First-principles data

Al6SbP2As3 (space group Cm) by PBE0 (remark: doubtful: it includes the strain energy of another functional's geometry) => mixing enthalpy with respect to R3m Al2PAs and R3m Al2SbAs 1.561 meV per atom